First-principles data

Calculations on ordered Ga$_{0.6}$In$_{0.4}$P$_{0.8}$Sb$_{0.2}$ in Cm with HSE03 yield an atomic volume of 24.0 Å^3/atom.

Calculations on Ag2HgBr2I2 in P1 (-0.75% biaxial strain in the (010) plane) with PET-OMat-S (machine-learned potential) yield an atomic volume of 37.0 Å^3/atom.